DFT results

orthorhombic Ti3NbO8 (Cmmm) by WC → net moment 0.08 μB/atom
HfNb4 (C2/m) by PET-OMAD-S (machine-learned potential) → volume 18.2 Å³/atom
Cu7Cd (Fm-3m) by r2SCAN → volume 12.6 Å³/atom
rhombohedral Ca4NiS6 (R-3c) by r2SCAN → hole mass (harmonic mean over directions) 0.660 m_e, shear modulus (Hill average) 25.54 GPa, Young's modulus (Hill average) 65.37 GPa, elastic constant C11 87.11 GPa, elastic constant C12 37.25 GPa
triclinic BeCu2ZrS4 (P1) by r2SCAN → calculated band gap 0.95 eV
monoclinic SnTiO4 (Cc) by PET-OMAD-S (machine-learned potential) → volume 24.2 Å³/atom
tetragonal PdAu6In (I4/mmm) by HISS+SOC → density of states within about 0.2 eV of the Fermi level 0.232 states/eV per atom
VCr7 (I4/mmm) by HISS → volume 11.2 Å³/atom